Relaxed structures from a DFT study of a free-standing (111) film of 8 cation layers cut from polar orthorhombic (Pca21) Hf0.5Zr0.5O2; polar axis c, Hf and Zr in alternate planes, with 1 × (OH⁻ added on the positive face and H⁺ added on the negative face) per 45 Å² cell

They can include metastable forms, forms that only their symmetry keeps from distorting, and reference structures, such as a clean host or a free molecule. Many lattices were held, and may come from another functional. Learned potentials proposed many of the starting structures, and made any amorphous part.

A film (2 H, 16 Hf, 65 O and 16 Zr atoms), relaxed in r2SCAN+rVV10:
99
Lattice="7.1419 0 0 3.5415 6.3552 0 0 0 38.9" pbc="T T F"
H 8.663 3.83 7.02
O 8.112 3.37 7.661
O 0.985 0.141 8.225
O 8.779 5.857 8.299
O 3.67 2.623 8.465
Zr 1.766 1.784 9.05
Zr 3.48 4.983 9.066
Hf 5.138 1.377 9.264
Hf 7.328 4.585 9.341
O 6.805 2.538 9.435
O 3.39 0.274 9.825
O 9.096 3.789 10.091
O 5.196 4.566 10.067
O 6.393 0.045 10.468
O 1.597 1.441 11.179
O 4.566 2.082 11.158
O 7.276 4.652 11.516
Zr 3.469 0.458 11.961
Zr 5.387 3.729 12.03
Hf 8.849 3.353 12.164
Hf 7.192 0.275 12.29
O 3.382 4.513 12.322
O 6.968 2.32 12.767
O 5.456 5.777 12.937
O 5.18 0.222 13.069
O 2.828 2.029 13.346
O 8.188 4.089 14.082
O 5.162 3.442 14.161
O 7.267 0.306 14.498
Zr 7.034 2.487 14.911
Zr 8.922 5.732 15.01
Hf 5.231 5.366 15.095
O 3.364 0.165 15.24
Hf 3.593 2.272 15.208
O 3.38 4.318 15.721
O 5.451 1.445 15.888
O 1.596 2.226 16.008
O 6.411 4.063 16.281
O 4.611 6.087 17.029
O 8.716 5.462 17.122
O 3.67 2.311 17.441
Zr 3.448 4.492 17.86
Hf 5.243 1.032 18.042
Zr 1.792 1.384 17.956
O 6.921 2.178 18.176
Hf 7.148 4.286 18.156
O 6.933 6.331 18.674
O 9.003 3.458 18.836
O 5.155 4.227 18.95
O 9.975 6.08 19.227
O 4.629 1.746 19.977
O 1.587 1.123 20.07
O 7.223 4.324 20.392
Zr 3.462 0.153 20.808
Zr 5.349 3.397 20.906
Hf 8.799 3.047 20.993
O 3.337 4.192 21.12
Hf 3.558 6.301 21.103
O 6.947 1.988 21.626
O 5.415 5.474 21.782
O 8.71 6.241 21.899
O 2.849 1.738 22.173
O 8.187 3.76 22.928
O 5.141 3.139 23.018
O 3.634 6.333 23.345
Zr 7.017 2.162 23.762
Hf 5.212 5.059 23.93
Zr 8.898 5.418 23.857
Hf 3.571 1.955 24.052
O 6.892 6.203 24.064
O 3.355 4.001 24.57
O 5.422 1.139 24.735
O 1.581 1.885 24.845
O 6.421 3.76 25.111
O 4.616 5.748 25.876
O 8.715 5.172 25.984
O 3.64 1.999 26.289
Zr 3.426 4.18 26.688
Zr 1.775 1.049 26.811
Hf 5.206 0.743 26.931
O 6.905 1.862 27.011
Hf 7.133 3.993 26.982
O 6.905 6.007 27.533
O 1.827 3.156 27.66
O 5.152 3.851 27.767
O 10.012 5.771 28.077
O 4.573 1.436 28.846
O 1.581 0.86 28.906
O 7.216 4.055 29.245
Hf 1.56 2.691 29.737
Zr 5.299 3.175 29.7
Zr 6.99 6.162 29.752
O 3.262 3.793 30.014
Hf 3.405 6.044 29.969
O 6.862 1.826 30.452
O 5.252 5.182 30.514
O 8.692 5.871 30.736
O 2.674 1.394 31.096
H 3.141 1.689 31.88
